HSE06 hybrid DFT gives Pt7Ni (Fm-3m) an E_form of -0.1 eV/atom.
r2SCAN+rVV10 gives Na2SrSnCl6 (R3) an E_form of -2.1 eV/atom.
PET-OMAD-S (machine-learned potential) predicts that Ba3Se2Te (P-3m1) has an E_form of -1.9 eV/atom.
HSE06 hybrid DFT gives NbVRu2 (P4/mmm) an E_form of -0.3 eV/atom.
DFT-LDA gives YFe2Ga2C (P4/mmm) an E_form of -0.5 eV/atom.
AM05 gives Hf3Zn2Ga (P-3m1) (remark: doubtful: it includes the strain energy of another functional's geometry) an E_form of -0.3 eV/atom.
r2SCAN meta-GGA gives Y2InP (R-3m) an E_form of -1.2 eV/atom.
MS-PBEl predicts that Ga4AsSb3 (Amm2) has an E_form of -0.2 eV/atom.
BLYP predicts that CoNbO3 (R-3) (remark: not the ground state; doubtful: it includes the strain energy of another functional's geometry) has an E_form of -2.0 eV/atom.
revTPSS predicts that Cd3Hg3Se5Te (P3m1) (remark: doubtful: it includes the strain energy of another functional's geometry) has an E_form of -0.3 eV/atom.
GGA-PBEsol predicts that CsGaGeBrCl5 (P1) has an E_form of -1.2 eV/atom.
r2SCAN meta-GGA gives MgTiSe3 (R-3) an E_form of -1.3 eV/atom.
HSE06 hybrid DFT predicts that YScGe2 (Amm2) (remark: doubtful: it includes the strain energy of another functional's geometry) has an E_form of -0.9 eV/atom.
GGA-PBEsol predicts that GeSi5C6 (C222) has an E_form of -0.2 eV/atom.
r2SCAN meta-GGA gives Fr2CsCuF6 (Fm-3m) an E_form of -2.5 eV/atom.
RPA@r2SCAN predicts that TiNi2Si2 (I4/mmm) has an E_form of -0.5 eV/atom.
GGA-PBEsol gives Sc4Te5S (P-1) an E_form of -1.3 eV/atom.
r2SCAN+SOC gives Ti2Al2CN (Imm2) an E_form of -0.7 eV/atom.
optPBE-vdW gives IrSF (P3m1) an E_form of -0.9 eV/atom.
DFT-LDA gives CaCo2Si2 (I4/mmm) (remark: doubtful: it includes the strain energy of another functional's geometry) an E_form of -0.7 eV/atom.
MS1 predicts that Pt2Zn2Ge (P-3m1) (remark: doubtful: the cell isn't fully relaxed) has an E_form of -0.4 eV/atom.
r2SCAN+rVV10 predicts that Mn2AlSi (I4mm) (remark: doubtful: it includes the strain energy of another functional's geometry) has an E_form of -0.1 eV/atom.
rMS-RPBEl predicts that Hf3Au (Pm-3n) has an E_form of -0.4 eV/atom.
SevenNet-l3i5 (machine-learned potential) gives Mn2Cd2SSe3 (R3m) (remark: not the ground state) an E_form of -0.4 eV/atom.
SevenNet-l3i5 (machine-learned potential) gives WMn2 (Fd-3m) an E_form of 0.0 eV/atom.
AM05 predicts that SrNiGaGe2 (I4mm) has an E_form of -0.5 eV/atom.
MS-B86bl predicts that ScRhPd2 (P4/mmm) has an E_form of -0.7 eV/atom.
r2SCAN meta-GGA predicts that TaNiSi4 (R-3m) has an E_form of -0.2 eV/atom.
GGA-PBEsol predicts that Rb2Cs2Zn4As3P (Cm) has an E_form of -0.4 eV/atom.
OFR2 predicts that Be5Cu (F-43m) has an E_form of -0.1 eV/atom.
DFT-LDA predicts that BaAs2P (C2/m) has an E_form of -0.6 eV/atom.
LAK gives Zr3S2Se4 (P-3m1) (remark: doubtful: it includes the strain energy of another functional's geometry) an E_form of -1.6 eV/atom.